Calculated properties

1. BiCa₂I (No. 166), P2/m configuration, 50% heteroatomic pairs: RPA@r²SCAN total energy with respect to the R3̄m-ordered phase -0.222 meV atom⁻¹
2. Na2BrI (Imma): HSE06 total energy with respect to the R3̄m-ordered phase 5.427 meV atom⁻¹
3. ScZrP2 (P4/mmm): RPA@r²SCAN total energy with respect to the R3̄m-ordered phase -1.620 meV atom⁻¹
4. copper indium selenide (CuInSe₂) (No. 12), P2/m configuration, 50% heteroatomic pairs: HSE06 (remark: doubtful: it includes the strain energy of another functional's geometry) total energy with respect to the R3̄m-ordered phase 0.009 meV atom⁻¹
5. TaZr₃Se₈ (No. 10): r²SCAN+rVV10 (remark: doubtful) total energy with respect to the R3̄m-ordered phase 3.617 meV atom⁻¹
6. ZrCaN₂ (No. 166), P2/m configuration, 50% heteroatomic pairs: N12 (remark: doubtful: it includes the strain energy of another functional's geometry) total energy with respect to the R3̄m-ordered phase -0.001 meV atom⁻¹
7. LaLuP2 (P4/mmm), P2/m order with 67% unlike pairs: WC (remark: doubtful: it includes the strain energy of another functional's geometry) total energy with respect to the R3̄m-ordered phase 76.97 meV atom⁻¹
8. ordered Sn₀.₅Ge₀.₅Se (No. 123): RPA@r²SCAN total energy with respect to the R3̄m-ordered phase 23.13 meV atom⁻¹
9. La2SbSe (Fd-3m): AM05 (remark: doubtful: it includes the strain energy of another functional's geometry) total energy with respect to the R3̄m-ordered phase -0.358 meV atom⁻¹
10. BiTh (No. 74): r²SCAN-L (remark: doubtful: it includes the strain energy of another functional's geometry) total energy with respect to the R3̄m-ordered phase -71.05 meV atom⁻¹
11. Sc2AsSb (Imma): GGA-PBEsol total energy with respect to the R3̄m-ordered phase 25.83 meV atom⁻¹
12. Cs₄AsI (No. 123), P2/m configuration, 67% heteroatomic pairs: PET-MAD-S 1.6 (machine-learned potential) total energy with respect to the R3̄m-ordered phase -10.27 meV atom⁻¹